Calculated properties

LiIn2PS2 (I-4m2) was studied in r2SCAN+rVV10, where its magnetization M equals 0.0 Bohr magnetons per atom.

Within r2SCAN meta-GGA, K2Se3 (Cmc21) is found to have a magnetization M of 0.0 Bohr magnetons per atom.

Within optB86b-vdW, 2H-CdI2 (P-3m1) is found to have a magnetization M of 0.0 Bohr magnetons per atom.

Cl2HLi (Pnnm) was studied in r2SCAN meta-GGA, where its magnetization M equals 0.0 Bohr magnetons per atom.

Within r2SCAN meta-GGA, La2MgSi2Te2 (P3m1) is found to have a magnetization M of 0.0 Bohr magnetons per atom.

Within r2SCAN+rVV10, AgCs3I3Rb (R-3m) is found to have a magnetization M of 0.0 Bohr magnetons per atom.

Within r2SCAN+D4, ClF4NO2 (I4/mcm) is found to have a magnetization M of 0.0 Bohr magnetons per atom.

BrPbSeTl (P4/mmm) was studied in optB86b-vdW, where its magnetization M equals 0.0 Bohr magnetons per atom.

Within r2SCAN meta-GGA, Tc4MnFeGe2 (P4/mmm) is found to have a magnetization M of 0.0 Bohr magnetons per atom.

LuO4P (Cmcm) was studied in r2SCAN meta-GGA, where its magnetization M equals 0.0 Bohr magnetons per atom.

Within r2SCAN meta-GGA, Lu2Ni12P7 (P-6) is found to have a magnetization M of 0.0 Bohr magnetons per atom.

Within r2SCAN+rVV10, Cs3NbS4 (I-43m) is found to have a magnetization M of 0.0 Bohr magnetons per atom.

Within r2SCAN meta-GGA, YPb2 (Cmcm) is found to have a magnetization M of 0.0 Bohr magnetons per atom.

Within r2SCAN+U, Li4WO5 (P-1) is found to have a magnetization M of 0.0 Bohr magnetons per atom.

H3ScTi (R3m) was studied in r2SCAN meta-GGA, where its magnetization M equals 0.0 Bohr magnetons per atom.

Within r2SCAN meta-GGA, HfZr3 (P63/mmc) is found to have a magnetization M of 0.0 Bohr magnetons per atom.

AlReW (P4/mmm) was studied in r2SCAN meta-GGA, where its magnetization M equals 0.0 Bohr magnetons per atom.

Within r2SCAN meta-GGA, O16P4Sr7Ti9 (P4/mmm) is found to have a magnetization M of 0.0 Bohr magnetons per atom.

YNiO3 (C2/m) was studied in r2SCAN+U, where its magnetization M equals 0.2 Bohr magnetons per atom.

Within r2SCAN meta-GGA, RaAcPt2 (R-3m) is found to have a magnetization M of 0.0 Bohr magnetons per atom.

Within r2SCAN+rVV10, As2Ge2Li4Sr3 (Immm) is found to have a magnetization M of 0.0 Bohr magnetons per atom.

BrF6NO2 (P2/m) was studied in r2SCAN+D4, where its magnetization M equals 0.0 Bohr magnetons per atom.

CaAl2As2 (R-3m) was studied in r2SCAN+rVV10, where its magnetization M equals 0.0 Bohr magnetons per atom.

Within r2SCAN meta-GGA, PtCdIn (P42/mmc) is found to have a magnetization M of 0.0 Bohr magnetons per atom.

B6O12RbTa (R-3c) was studied in r2SCAN+rVV10, where its magnetization M equals 0.0 Bohr magnetons per atom.

Within r2SCAN meta-GGA, O12Rb4Re2W (I-42d) is found to have a magnetization M of 0.0 Bohr magnetons per atom.

Ca6F25Hg2Zn6 (P-1) was studied in r2SCAN meta-GGA, where its magnetization M equals 0.0 Bohr magnetons per atom.

CdCrO4 (Pmn21) was studied in r2SCAN+rVV10, where its magnetization M equals 0.0 Bohr magnetons per atom.

Within r2SCAN meta-GGA, AsIrLa (I41md) is found to have a magnetization M of 0.0 Bohr magnetons per atom.

AlC2LiN4 (Pnnm) was studied in DFT-LDA, where its magnetization M equals 0.0 Bohr magnetons per atom.

KCrS (P4/nmm) was studied in r2SCAN meta-GGA, where its magnetization M equals 0.0 Bohr magnetons per atom.

Within r2SCAN meta-GGA, HgRuZn2 (Fm-3m) is found to have a magnetization M of 0.0 Bohr magnetons per atom.